r2SCAN linear response predicts that NaMn$_3$S$_6$ in P$\bar{3}$m1, trigonal (transition: Curie) has a spin-wave stiffness by linear response of 315 meV Å².